DFT results

junction between Si1−xGex (x = 0.84375) and Ge1−xSnx (x = 0.03125), pseudomorphic on Si0.3125Ge0.6875(110) by HSE06 with spin–orbit coupling => electron barrier from the first layer into the second -0.155 eV, hole barrier from the first layer into the second -0.237 eV, theoretical first layer's gap 0.865 eV, theoretical second layer's gap 0.473 eV
junction between Ge and Ge1−xSnx (x = 0.125), pseudomorphic on Si0.03125Ge0.84375Sn0.125(001) by HSE06 with spin–orbit coupling => electron barrier from the first layer into the second -0.117 eV, hole barrier from the first layer into the second -0.0335 eV, theoretical first layer's gap 0.427 eV, theoretical second layer's gap 0.277 eV
In0.25Ga0.75As/In0.625Al0.375As on InP(001) by HSE06 with spin–orbit coupling => electron barrier from the first layer into the second 0.289 eV, hole barrier from the first layer into the second 0.251 eV, theoretical first layer's gap 0.609 eV, theoretical second layer's gap 1.15 eV
junction between InSb and InxAl1−xSb (x = 0.875), pseudomorphic on In0.875Al0.125Sb(001) by HSE06 with spin–orbit coupling => electron barrier from the first layer into the second 0.133 eV, hole barrier from the first layer into the second 0.0723 eV, theoretical first layer's gap 0.0995 eV, theoretical second layer's gap 0.305 eV
In0.1875Al0.6875Ga0.125N/Al0.4375Ga0.5625N on ZnO(0001) by HSE06 with spin–orbit coupling => electron barrier from the first layer into the second 0.204 eV, theoretical first layer's gap 3.69 eV, theoretical second layer's gap 3.75 eV
In0.1875Ga0.8125As/In0.1875Al0.1875Ga0.625As on In0.3125Al0.6875As(001) by HSE06 with spin–orbit coupling => electron barrier from the first layer into the second 0.213 eV, hole barrier from the first layer into the second 0.0998 eV, theoretical first layer's gap 0.840 eV, theoretical second layer's gap 1.15 eV
In0.1875Al0.75Ga0.0625As0.1875P0.8125/In0.3125Ga0.6875As0.8125P0.1875 on GaAs(001) by HSE06 with spin–orbit coupling => electron barrier from the first layer into the second -0.154 eV, hole barrier from the first layer into the second -0.766 eV, theoretical first layer's gap 2.01 eV, theoretical second layer's gap 1.09 eV
Si0.0625Ge0.9375/Si0.6875Ge0.3125 on Si(001) by HSE06 with spin–orbit coupling => electron barrier from the first layer into the second -0.257 eV, hole barrier from the first layer into the second 0.655 eV, theoretical first layer's gap 0.498 eV, theoretical second layer's gap 0.896 eV